Calculated properties

Within RPBE, PbLu6Bi9Te24 (#8) (remark: on (001)) is found to have a double layer's capacitance in RPBE of 11.4 μF/cm² and a potential of zero charge in RPBE of 0.60 V.
NiIn3 (#129) was studied in RPBE (remark: on (001)), where its double layer's capacitance in RPBE equals 18.2 μF/cm² and its potential of zero charge in RPBE equals -1.10 V.